{"compound": "diamond cubic Si", "space_group": "Fd-3m", "system": "C on Si's site next to interstitial N, charge -1, Cs symmetry, local vibrational mode: the 5th highest of 5", "method": "r²SCAN", "wave number within the harmonic approximation [1/cm]": 580, "harmonic wavenumber ν̃ with the defect's carbon-12 atom replaced by carbon-13 [1/cm]": 563}
{"compound": "SiO2(101) (α-cristobalite, 4.9 single silanols/nm²)", "system": "band of the bend of CH bonded to two C and Ru (the 2nd highest in wavenumber of 5 such; one mode per cell) at the reacting site after the step O-H* + RuCp2 → O-Ru(C5H5)* + CpH, 1.6 nm² cell", "method": "r²SCAN+rVV10", "remark": "such values missed their lab check in r2SCAN+rVV10; the product may have lower forms", "wave number (harmonic) [1/cm]": 1257, "harmonic wavenumber with deuterium substituted for hydrogen [1/cm]": 986}